With r²SCAN ΔSCF on r²SCAN+rVV10 geometries, we obtain for an Al atom (bonded to H and 2 C, and to O of the surface) of intact adsorbed AlHMe2 on hydroxyl-terminated α-Al2O3(0001) at a bridging OH coverage of 15.3 nm⁻² (adsorbed at a surface density of 0.73 × 10¹⁴ per cm²) (remark: its lab check passed, but had no case like this) an EB(Al 2p3/2) − EB(substrate Al 2p3/2) of -0.44 eV, an initial-state part of BE(Al 2p3/2) − BE(substrate Al 2p3/2) of -0.53 eV and a final-state relaxation term in BE(Al 2p3/2) − BE(substrate Al 2p3/2) of 0.09 eV.